transition-state theory on optB88-vdW//r2SCAN+rVV10 (no better than guessing on published processes) gives the initial uptake of tricarbonyl(trimethylenemethane)ruthenium with no inhibitor on bare Mo(110) as against amorphous SiO2 with 4.1 × 10¹⁴ OH/cm² (precursor partial pressure 10 Pa) (remark: r2SCAN+rVV10 missed its lab check on sticking probabilities; first steps on ideal surfaces, not a film's selectivity; one patch of a glass that a learned potential made; the limits are for a further step that takes 1 s or no time; the reference surface relaxed to a lower form; the slab has a lower form; this approach missed its lab check on selectivity; uptake on Mo(110) may be too high) a lower limit of log10 r_uptake(Mo(110)) − log10 r_uptake(SiO2) at 250 °C of 4.7, a lower limit of log10 r_uptake(Mo(110)) − log10 r_uptake(SiO2) at 350 °C of 4.8, an upper limit of log10(R_Mo(110)/R_SiO2) for uptake at 250 °C of 6.9 and an upper limit of log10(R_Mo(110)/R_SiO2) for uptake at 350 °C of 8.7.